Calculated properties

HgPoI (C2/m); r²SCAN+rVV10; electron band mass: 0.14 m₀
Ag1 F5 Sc1 (Immm, No. 71); r²SCAN; electron band mass: 13.00 m₀
C10H8F5O4Re (P-1); r²SCAN+rVV10; electron band mass: 23.00 m₀
As4 Ba1 Na2 (C2/c, No. 15); r²SCAN+rVV10; electron band mass: 0.46 m₀
Ac1 O3 Sc1 (Imma, No. 74); r²SCAN; electron band mass: 0.97 m₀
Br8 K2 Tl1 W1 (P-1, No. 2); r²SCAN+U+rVV10; electron band mass: 3.60 m₀
praseodymium oxytelluride (I4/mmm, No. 139); r²SCAN; electron band mass: 3.20 m₀
Fr2NbBr5Cl (I4mm); r²SCAN+rVV10; electron band mass: 2.40 m₀
Br3 Cl1 H2 Np2 (P3m1, No. 156); r²SCAN+rVV10; electron band mass: 29.00 m₀
CaSeO4 (P21/c); r²SCAN; electron band mass: 0.63 m₀
perovskite thulium manganite; r²SCAN+U; electron band mass: 1.60 m₀
Sr2NiIrO6 (P21/c); r²SCAN+U; electron band mass: 3.60 m₀
Li8 N1 Na1 Se3 (Pm-3m, No. 221); r²SCAN; electron band mass: 0.37 m₀
La1 O8 Rb3 Sb2 (P-3m1, No. 164); r²SCAN; electron band mass: 0.57 m₀
CH<sub>6</sub>F<sub>6</sub>N<sub>3</sub>P (R-3m, No. 166); r²SCAN+rVV10; electron band mass: 0.76 m₀
As5 Ba8 I1 (I-4, No. 82); r²SCAN+rVV10; electron band mass: 0.62 m₀
Ge1 K2 Li2 O4 (P-1, No. 2); r²SCAN; electron band mass: 0.49 m₀
Rb3Ce2AcSe6 (C2/m); r²SCAN+rVV10; electron band mass: 27.00 m₀
Ca3WO6 (P21/c); r²SCAN; electron band mass: 1.40 m₀
1T-Sc2CCl2 (P-3m1); r²SCAN+rVV10; electron band mass: 0.62 m₀
O6 Pb2 Sb1 Tm1 (C2/c, No. 15); r²SCAN; electron band mass: 0.42 m₀
Na1 O6 Sb1 Te1 (P-31c, No. 163); r²SCAN; electron band mass: 0.46 m₀
Na3Ac2PuSe6 (C2/m); r²SCAN+rVV10; electron band mass: 20.00 m₀
NaTiF4 (Pbcn); r²SCAN+U; electron band mass: 45.00 m₀